DFT results

Task: estimate the PBE result for Ca$_3$SSe$_2$ (P$\bar{6}$m2) (P$\bar{6}$m2 site ordering, fraction of unlike pairs = 19%).
Answer: calculated band gap 2.0 eV